With r2SCAN+rVV10, we obtain for the reaction [C5H4N]* + Hf(NMe2)4 → NMe2* + [C5H4N]Hf(NMe2)3* (Hf(NMe2)4 = tetrakis(dimethylamido)hafnium) at a full inhibitor layer of pyridine (bound by pyridine → C5H4N* + ½ H2; 4.7 per nm²), less one molecule per cell, on clean W(110) surface (cell footprint 1.48 nm²) (remark: not checked against measurements; from a constrained structure, not a true saddle; the true top may be higher) a transition-state energy referenced to the reactants at infinite separation of 0.06 eV and an activation barrier from the adsorbed state of 1.21 eV.

With optB88-vdW//r2SCAN+rVV10, we obtain for the reaction [C4H12NSi]* + Ru(PhEt)(Et-chd) → [C4H12NSi]Ru(PhEt)* + Et-chd (Ru(PhEt)(Et-chd) = (1-ethyl-1,4-cyclohexadiene)(ethylbenzene)ruthenium) at a full inhibitor layer of bis(dimethylamino)dimethylsilane (bound by SiMe2(NMe2)2 + H* → SiC4H12N* + C2H7N; 2.1 per nm²) on amorphous SiO2 with 4.1 OH per nm² (1.45 nm² cell) (remark: not checked against measurements; a spectator ligand has slipped on or left its metal; from a constrained structure, not a true saddle; one patch of a glass that a learned potential made; the slab has a lower form; the true top may be higher) a transition-state energy referenced to the reactants at infinite separation of 2.27 eV and an activation barrier from the adsorbed state of 3.48 eV.

With rev-vdW-DF2//r2SCAN+rVV10, we obtain for the reaction Ru(EtCp)2 → Ru(EtCp)* + EtCp* (Ru(EtCp)2 = bis(ethylcyclopentadienyl)ruthenium) at a full inhibitor layer of aniline (bound by aniline → C6H6N* + ½ H2; 5.4 per nm²) on clean Cu(111) surface (cell footprint 1.48 nm²) (remark: not checked against measurements; a surface atom is drawn up, over an unknown barrier; from a constrained structure, not a true saddle) a transition-state energy referenced to the reactants at infinite separation of 3.24 eV, an activation barrier from the adsorbed state of 3.66 eV and a transition-state energy difference between the inhibited and uninhibited surfaces (inhibited − uninhibited, each at its best site) of 3.14 eV.

Calculations on the reaction Hf(NMe2)4 → C8H23HfN4* + H* (by C-H scission; Hf(NMe2)4 = tetrakis(dimethylamido)hafnium) at a full inhibitor layer of benzenethiol (bound by PhSH → C6H5* + S* + ½ H2; 1.9 per nm²) on clean Ru(0001) surface (cell footprint 1.57 nm²) with optB88-vdW//r2SCAN+rVV10 (remark: not checked against measurements; the inhibitors move aside, over an unknown barrier) yield a transition-state energy referenced to the reactants at infinite separation of -0.03 eV, an activation barrier from the adsorbed state of 0.99 eV, a transition-state energy difference between the inhibited and uninhibited surfaces (inhibited − uninhibited, each at its best site) of 2.69 eV and a final-state energy with products adsorbed, relative to reactants at infinite separation of -0.66 eV.